DFT results

Within TM, ZnMg$_{2}$As$_{2}$ (space group Ibam, orthorhombic) (+3% uniaxial strain along [001], other dimensions held) is found to have a computed energy gap of 0.00 eV.

Within PBEsol, Mn2CoMg (space group F-43m) (remark: not the ground state) is found to have a computed energy gap of 0.00 eV.